{"formula": "zinc-blende ZnS", "xc": "r2SCANh", "ΔHf [eV atom⁻¹]": -1.03, "experiment": "formation enthalpy -206 kJ/mol (sphalerite, 298 K)"}